Computed values

fluorine-doped silicate glass (SiOF) with 7 at% F (Si36F8O68 supercell), one Ar atom, site of lowest insertion energy in one supercell, nearest atom of the unperturbed glass 3.15 Å from its center, tightest contact Ar–F 3.17 Å, thermal motion neglected; r2SCAN+rVV10 (remark: the glass is a bond-switching model); rigid-host harmonic ω_max of the guest 70 cm⁻¹; 2nd highest harmonic eigenfrequency of the guest with the glass immobilised 60 cm⁻¹; 3rd highest harmonic frequency of the guest (host atoms fixed) 30 cm⁻¹
densified amorphous SiO2 network, one Ne atom, at the transition state in the bottleneck of one simulation cell, within a ring of 8 Si and 8 O, centered 2 Å from the nearest atom of the unperturbed glass, shortest contact Ne···O 2.31 Å; r2SCAN+rVV10 (remark: the glass is a bond-switching model); rigid-host harmonic ω_max of the guest 300 cm⁻¹; 2nd highest harmonic eigenfrequency of the guest with the glass immobilised 170 cm⁻¹
amorphous SiOₓ with x = 1.75 (modelled as Si40O70), one H2O molecule, at one cell's lowest site, centred 2.71 Å from the nearest atom of the undisturbed glass, closest contact H to O 1.90 Å, at rest; r2SCAN+rVV10 (remark: the glass is a bond-switching model); rigid-host harmonic ω_max of the guest 3740 cm⁻¹; 2nd highest harmonic eigenfrequency of the guest with the glass immobilised 3670 cm⁻¹; 3rd highest harmonic frequency of the guest (host atoms fixed) 1630 cm⁻¹; ω_harm of the guest (4th highest mode, fixed host) 580 cm⁻¹; ω_harm of the guest (5th highest mode, fixed host) 460 cm⁻¹; ω_harm of the guest (6th highest mode, fixed host) 280 cm⁻¹
organosilicate glass (SiCOH) with CH2 as a quarter of its bridges (modelled as Si32C16O48H32), one He atom, at one cell's bottleneck, in a ring of 7 Si, 1 C and 6 O atoms, centred 2.03 Å from the nearest atom of the undisturbed glass, closest contact He to O 2.25 Å, at the transition state; r2SCAN+rVV10 (remark: the glass is a bond-switching model); rigid-host harmonic ω_max of the guest 510 cm⁻¹; 2nd highest harmonic eigenfrequency of the guest with the glass immobilised 230 cm⁻¹
amorphous SiBCN with 8 at.% H (Si28B24N54C8H10 model), one Ar atom, at one cell's bottleneck, in a ring of 4 Si, 4 B, 2 C and 6 N atoms, centred 1.71 Å from the nearest atom of the undisturbed glass, closest contact Ar to H 2.22 Å, at the transition state; r2SCAN+rVV10 (remark: the glass is a bond-switching model); rigid-host harmonic ω_max of the guest 290 cm⁻¹; 2nd highest harmonic eigenfrequency of the guest with the glass immobilised 110 cm⁻¹
porous carbon-doped oxide (SiCOH) with a methyl-to-silicon ratio of 2:3 (Si27C18O45H54 supercell), one H2 molecule, guest at the transition state in a single cell's bottleneck, centred 1.94 Å from the closest atom of the undisturbed network, shortest nonbonded contact H···H = 2.32 Å; r2SCAN+rVV10 (remark: the glass is a bond-switching model; one of the path's saddles is unconfirmed, so the barrier may be too low); rigid-host harmonic ω_max of the guest 4390 cm⁻¹; 2nd highest harmonic eigenfrequency of the guest with the glass immobilised 300 cm⁻¹; 3rd highest harmonic frequency of the guest (host atoms fixed) 220 cm⁻¹; ω_harm of the guest (4th highest mode, fixed host) 190 cm⁻¹; ω_harm of the guest (5th highest mode, fixed host) 140 cm⁻¹
amorphous Ta3N5, one H2O molecule, at one cell's lowest site, centred 2.36 Å from the nearest atom of the undisturbed glass, closest contact H to N 1.85 Å, at rest; r2SCAN+rVV10 (remark: a learned potential made the glass; bonds of the glass change; for the intact gas, which may also react with the glass); ω_harm of the guest (7th highest mode, fixed host) 410 cm⁻¹; ω_harm of the guest (8th highest mode, fixed host) 310 cm⁻¹; ω_harm of the guest (9th highest mode, fixed host) 180 cm⁻¹
organosilicate glass (SiCOH) with one methyl group to each Si (modelled as Si22C22O33H66), one CO2 molecule, at one cell's bottleneck, centred 0.97 Å from the nearest atom of the undisturbed glass, closest contact O to H 2.51 Å, at the transition state; r2SCAN+rVV10 (remark: the glass is a bond-switching model; a lower path may be missing); ω_harm of the guest (7th highest mode, fixed host) 100 cm⁻¹; ω_harm of the guest (8th highest mode, fixed host) 80 cm⁻¹
hydrogenated amorphous silicon carbide (SiC:H) with 42% H (modelled as Si40C44H60), one Ar atom, at one cell's lowest site, centred 2.26 Å from the nearest atom of the undisturbed glass, closest contact Ar to H 2.44 Å, at rest; r2SCAN+rVV10 (remark: the glass is a bond-switching model); rigid-host harmonic ω_max of the guest 170 cm⁻¹; 2nd highest harmonic eigenfrequency of the guest with the glass immobilised 90 cm⁻¹; 3rd highest harmonic frequency of the guest (host atoms fixed) 80 cm⁻¹
amorphous SiOCN with 11 at.% H (Si40O40N18C10H14 model), one NH3 molecule, bottleneck in one glass cell, saddle-point geometry, ring composition 7 Si + 2 N + 5 O, center-to-nearest-atom distance 1.31 Å in the unperturbed host, shortest contact r(H···O) = 1.53 Å; r2SCAN+rVV10 (remark: the glass is a bond-switching model); rigid-host harmonic ω_max of the guest 3510 cm⁻¹; 2nd highest harmonic eigenfrequency of the guest with the glass immobilised 3460 cm⁻¹; 3rd highest harmonic frequency of the guest (host atoms fixed) 3240 cm⁻¹; ω_harm of the guest (4th highest mode, fixed host) 1650 cm⁻¹; ω_harm of the guest (5th highest mode, fixed host) 1600 cm⁻¹; ω_harm of the guest (6th highest mode, fixed host) 1410 cm⁻¹
SiO2 (amorphous, Si:OH = 6:1, model formula Si36O75H6), one CO2 molecule, at one cell's bottleneck, in a ring of 10 Si and 10 O atoms, centred 1.91 Å from the nearest atom of the undisturbed glass, closest contact O to H 2.18 Å, at the transition state; r2SCAN+rVV10 (remark: the glass is a bond-switching model); rigid-host harmonic ω_max of the guest 2440 cm⁻¹; 2nd highest harmonic eigenfrequency of the guest with the glass immobilised 1370 cm⁻¹; 3rd highest harmonic frequency of the guest (host atoms fixed) 620 cm⁻¹; ω_harm of the guest (4th highest mode, fixed host) 580 cm⁻¹; ω_harm of the guest (5th highest mode, fixed host) 290 cm⁻¹; ω_harm of the guest (6th highest mode, fixed host) 250 cm⁻¹
amorphous hydrogenated carbon (a-C:H) containing 36 at.% hydrogen (C96H54 model), one Ne atom, TS geometry at one supercell's bottleneck, centred 1.65 Å from the nearest atom of the empty host, with a closest Ne–H contact of 1.85 Å; r2SCAN+rVV10 (remark: the glass is a bond-switching model); rigid-host harmonic ω_max of the guest 300 cm⁻¹; 2nd highest harmonic eigenfrequency of the guest with the glass immobilised 250 cm⁻¹
amorphous phase of HfSiO4, one H2O molecule, site of lowest insertion energy in one supercell, nearest atom of the unperturbed glass 2.5 Å from its center, tightest contact H–O 1.63 Å, thermal motion neglected; r2SCAN+rVV10 (remark: a learned potential made the glass; for the intact gas, which may also react with the glass); ω_harm of the guest (7th highest mode, fixed host) 340 cm⁻¹; ω_harm of the guest (8th highest mode, fixed host) 240 cm⁻¹; ω_harm of the guest (9th highest mode, fixed host) 140 cm⁻¹
borophosphosilicate glass (BPSG) with 3 B and 2 P atoms per 14 Si atoms (Si28B6P4O75 cell), one CO2 molecule, static structure, most stable location in one simulation box, center-to-nearest-atom distance in undisturbed glass: 2.8 Å, shortest O···O contact: 2.78 Å; r2SCAN+rVV10 (remark: the glass is a bond-switching model); rigid-host harmonic ω_max of the guest 2420 cm⁻¹; 2nd highest harmonic eigenfrequency of the guest with the glass immobilised 1360 cm⁻¹; 3rd highest harmonic frequency of the guest (host atoms fixed) 630 cm⁻¹; ω_harm of the guest (4th highest mode, fixed host) 620 cm⁻¹; ω_harm of the guest (5th highest mode, fixed host) 180 cm⁻¹; ω_harm of the guest (6th highest mode, fixed host) 140 cm⁻¹
amorphous Si:H at 10 at.% H concentration (cell composition H12Si108), one CH4 molecule, static structure, most stable location in one simulation box, center-to-nearest-atom distance in undisturbed glass: 2.25 Å, shortest H···H contact: 2.07 Å; r2SCAN+rVV10 (remark: a learned potential made the glass); rigid-host harmonic ω_max of the guest 3130 cm⁻¹; 2nd highest harmonic eigenfrequency of the guest with the glass immobilised 3120 cm⁻¹; 3rd highest harmonic frequency of the guest (host atoms fixed) 3100 cm⁻¹; ω_harm of the guest (4th highest mode, fixed host) 2990 cm⁻¹; ω_harm of the guest (5th highest mode, fixed host) 1520 cm⁻¹; ω_harm of the guest (6th highest mode, fixed host) 1510 cm⁻¹
amorphous SiCN:H with a hydrogen content of 39 at.% (simulation cell Si36N22C28H54), one CO2 molecule, site of lowest insertion energy in one supercell, nearest atom of the unperturbed glass 2.77 Å from its center, tightest contact O–H 2.52 Å, thermal motion neglected; r2SCAN+rVV10 (remark: the glass is a bond-switching model; for the intact gas, which may also react with the glass); ω_harm of the guest (7th highest mode, fixed host) 70 cm⁻¹; ω_harm of the guest (8th highest mode, fixed host) 50 cm⁻¹; ω_harm of the guest (9th highest mode, fixed host) 40 cm⁻¹